First-principles data

HISS run on threefold-coordinated Ge with two Si and one Ge neighbours and an unpaired dangling bond, near SiO2 on relaxed Si0.5Ge0.5(001), 0.5 Å into the Si0.5Ge0.5 from interface 2, total charge 0, reaction: Ge-H + H′2 → Ge-H′ + HH′ (remark: one path at one site in one model; the same calculation in HSE06 missed its lab check) finished: initial-state energy relative to the isolated neutral passivated site and gas-phase H2 = 0.26 eV, energy at the top of the reaction barrier, taking the isolated uncharged passivated site plus H2 in vacuum as zero = 2.77 eV, final-state energy relative to the isolated neutral passivated site and gas-phase H2 = 0.26 eV